Computed values

r2SCAN gives an O atom (bonded to 3 Ga at 1.88 to 1.90 Å) in amorphous Ga-Zn oxide (Ga:Zn = 5:1) (defect-free, quenched sample 8) (remark: such values missed their lab check; a learned potential made the glass) a quadrupole coupling C_Q of ¹⁷O of 6.64 MHz and a field-gradient asymmetry η of 0.18.
r2SCAN gives an O atom (bonded to 3 In and 1 Ga; 3.82 Å from the defect) at interstitial H (charge -1; as H on metal; nearest metals In at 1.8 Å, Ga at 1.9 Å, Zn at 2.5 Å, Zn at 3.2 Å and In at 3.3 Å) in amorphous InGaZnO_x (In/Ga/Zn molar ratio 2/1/3) (remark: such values missed their lab check; a learned potential made the glass; usually not the lowest form at this charge; includes a lasting rearrangement of the glass) a quadrupole coupling C_Q of ¹⁷O of 2.62 MHz and a field-gradient asymmetry η of 0.86.
r2SCAN predicts that an O atom (neighbours In at 2.19 Å (which has 6 O), In at 2.20 Å (5 O), In at 2.25 Å (6 O), In at 2.30 Å (6 O); 2.02 Å from the defect) at an O vacancy (charge +2; the missing O was bonded to 2 In and 2 Ga; nearest metals Ga at 2.3 Å, Ga at 2.3 Å, In at 2.4 Å, In at 2.4 Å and In at 3.6 Å) in amorphous In-Ga oxide (In:Ga = 2:1) (remark: such values missed their lab check; a learned potential made the glass) has a quadrupole coupling C_Q of ¹⁷O of 3.28 MHz and a field-gradient asymmetry η of 0.87.
HSE06 on r²SCAN geometries gives an O atom (bonded to 1 In and 2 Ga; 3.08 Å from the defect) at an O vacancy (charge 0; the missing O was bonded to 2 In and 2 Ga; nearest metals Ga at 1.3 Å, In at 1.9 Å, In at 2.2 Å, Ga at 2.6 Å and Ga at 3.6 Å) in amorphous InGaO_x (In/Ga = 1/1) (remark: such values missed their lab check; a learned potential made the glass) a quadrupole coupling C_Q of ¹⁷O of 6.44 MHz.
r2SCAN gives an O atom (bonded to 2 Ga; 3.89 Å from the defect) at interstitial H (charge +1; as a hydroxyl; nearest metals Ga at 2.4 Å, Ga at 2.5 Å, Ga at 2.6 Å, In at 2.8 Å and Ga at 2.8 Å) in amorphous InGaO_x (In/Ga = 1/5) (remark: such values missed their lab check; a learned potential made the glass) a quadrupole coupling C_Q of ¹⁷O of 4.50 MHz and a field-gradient asymmetry η of 0.81.
HSE06 on r²SCAN geometries predicts that an O atom (bonded to 1 In and 3 Zn; 3.21 Å from the defect) at an O vacancy with one H 2.9 Å away (charge -1; as H on metal; the missing O was bonded to 1 In and 3 Zn; the metals nearest to the vacant site are Zn at 1.5 Å, Zn at 1.6 Å, Zn at 1.9 Å, In at 2.7 Å and In at 2.9 Å) in amorphous In-Zn oxide (In:Zn = 1:2) (remark: such values missed their lab check; a learned potential made the glass; metals trap two of the electrons, and in HSE06 such forms are almost never as stable as charge +1) has a quadrupole coupling C_Q of ¹⁷O of 2.63 MHz.
LAK on r²SCAN geometries gives an O atom (neighbours Ga at 1.94 Å (which has 4 O), Ga at 2.00 Å (4 O), In at 2.16 Å (6 O), In at 2.52 Å (6 O); 1.98 Å from the defect) at an O vacancy (charge 0; the missing O was bonded to 1 In and 2 Ga; nearest metals In at 1.6 Å, Ga at 1.8 Å, Ga at 2.1 Å, In at 2.9 Å and In at 3.6 Å) in amorphous In-Ga-Zn oxide (In:Ga:Zn = 2:3:1) (remark: such values missed their lab check; a learned potential made the glass) a quadrupole coupling C_Q of ¹⁷O of -3.15 MHz and a field-gradient asymmetry η of 0.83.
HSE06 on r²SCAN geometries predicts that an O atom (bonded to 4 In; 3.34 Å from the defect) at an O vacancy holding one H (charge -1; as H on metal; the missing O was bonded to 3 In and 1 Zn; nearest metals In at 2.1 Å, In at 2.1 Å, Zn at 2.2 Å, In at 2.6 Å and Zn at 3.7 Å) in amorphous InGaZnO_x (In/Ga/Zn molar ratio 10/1/1) (remark: such values missed their lab check; a learned potential made the glass; it may ionize in a larger cell; metals trap two of the electrons, and in HSE06 such forms are almost never as stable as charge +1; the sign means little, as η is near 1) has a quadrupole coupling C_Q of ¹⁷O of -2.66 MHz.
r2SCAN predicts that an O atom (bonded to 2 Ga and 1 Zn; 2.55 Å from the defect) at interstitial H (charge +1; as a hydroxyl; nearest metals Ga at 2.3 Å, Ga at 2.3 Å, Zn at 2.4 Å, Ga at 2.7 Å and Zn at 3.0 Å) in amorphous Ga-Zn oxide (Ga:Zn = 1:1) (remark: such values missed their lab check; a learned potential made the glass; includes a lasting rearrangement of the glass) has a quadrupole coupling C_Q of ¹⁷O of 2.81 MHz and a field-gradient asymmetry η of 0.68.
r2SCAN predicts that an O atom (bonded to 2 In and 1 Zn; 2.77 Å from the defect) at an O vacancy with one H 2.4 Å away (charge -1; as H on metal; the missing O was bonded to 1 Ga and 2 Zn; the metals nearest to the vacant site are Zn at 1.5 Å, Ga at 1.6 Å, Zn at 1.6 Å, Zn at 3.5 Å and Ga at 3.6 Å) in amorphous InGaZnO4 of low density (5.24 g/cm³) (remark: such values missed their lab check; a learned potential made the glass; metals trap two of the electrons, and in HSE06 such forms are almost never as stable as charge +1) has a quadrupole coupling C_Q of ¹⁷O of 4.47 MHz and a field-gradient asymmetry η of 0.58.
r2SCAN gives an O atom (bonded to 1 Ga and 2 Zn at 1.82 to 1.95 Å) in amorphous In-Ga-Zn oxide (In:Ga:Zn = 1:1:2) (defect-free, quenched sample 8) (remark: such values missed their lab check; a learned potential made the glass; the sign means little, as η is near 1) a quadrupole coupling C_Q of ¹⁷O of 4.78 MHz and a field-gradient asymmetry η of 0.93.
r2SCAN gives an O atom (bonded to 4 In; to 3 In without the defect; 2.60 Å from the defect) at an O vacancy holding two H (charge 0; as two H on metals; the missing O was bonded to 4 In; nearest metals In at 1.9 Å, In at 2.1 Å, In at 2.4 Å, In at 2.6 Å and In at 3.4 Å) in amorphous InZnO_x (In/Zn = 2/1) (remark: such values missed their lab check; a learned potential made the glass) a quadrupole coupling C_Q of ¹⁷O of -3.46 MHz and a field-gradient asymmetry η of 0.33.